Computed values

Ge-I, C–C complex (C_Ge–C_Ge), net spin moment: 1 μB for charge -1, 0 μB for charge -2 by HISS (remark: the spin is unsure; the pair isn't bound at some charges; such values missed their lab check) -> reorganisation energy λ for q = -1, starting at the q = -2 equilibrium geometry 0.17 eV, electron–phonon coupling strength (Huang–Rhys factor) in charge state -1, from the geometry of charge state -2 7.2, effective phonon energy ħΩ in charge state -1, along the -1/-2 configuration coordinate 23 meV, reorganisation energy λ for q = -2, starting at the q = -1 equilibrium geometry 0.18 eV, electron–phonon coupling strength (Huang–Rhys factor) in charge state -2, from the geometry of charge state -1 7.1, effective phonon energy ħΩ in charge state -2, along the -1/-2 configuration coordinate 25 meV